Computed values

| formula | case | method | result |
|---|---|---|---|
| aqueous-phase [La(C6H5O7)(H2O)6] | tricapped trigonal prismatic, singlet, ligand bound by 3 carboxyl O, protonated at alcohol O; ligand, in any protonation state: citrate | ωB97M-V/SMD//B3LYP-D4 with no outer waters | IAO partial charge of La 1.61 e; intrinsic atomic orbital charge on the citrate ligand -2.21 e; mean net charge per inner-sphere water molecule in the intrinsic atomic orbital basis 0.10 e; highest IAO charge on any H atom 0.425 e |
| aqueous [La(HO2)(H2O)7]²⁺ | distorted capped square antiprismatic, singlet, ligand bound by 1 O and 1 OH, protonated at coordinated O; ligand, in any protonation state: peroxide | ωB97M-V/SMD//B3LYP-D4 with no outer waters | IAO partial charge of La 1.70 e; sum of IAO partial charges over the atoms of the HO2 ligand -0.63 e; mean net charge per inner-sphere water molecule in the intrinsic atomic orbital basis 0.13 e; highest IAO charge on any H atom 0.428 e |
| [La(SO4)(H2O)7]+ (solvent: water) | capped square antiprismatic, singlet, ligand bound by 2 sulfuryl O; ligand, in any protonation state: sulfate | ωB97M-V/SMD//B3LYP-D4 with no outer waters | IAO partial charge of La 1.67 e; sum of IAO partial charges over the atoms of the SO4 ligand -1.55 e; mean net charge per inner-sphere water molecule in the intrinsic atomic orbital basis 0.13 e; highest IAO charge on any H atom 0.427 e |
| dication [La(H2PO4)(H2O)8]²⁺ in water | tricapped trigonal prismatic, singlet, ligand bound by 1 phosphoryl O, protonated at phosphoryl O ×2; ligand, in any protonation state: phosphate | ωB97M-V/SMD//B3LYP-D4 with no outer waters | IAO partial charge of La 1.70 e; sum of IAO partial charges over the atoms of the H2PO4 ligand -0.66 e; mean net charge per inner-sphere water molecule in the intrinsic atomic orbital basis 0.12 e; highest IAO charge on any H atom 0.437 e |
| [LaCl2(H2O)7]+ (solvent: water) | capped square antiprismatic, singlet | ωB97M-V/SMD//B3LYP-D4 with no outer waters | IAO partial charge of La 1.52 e; average IAO charge per Cl ligand -0.68 e; mean net charge per inner-sphere water molecule in the intrinsic atomic orbital basis 0.12 e; highest IAO charge on any H atom 0.426 e |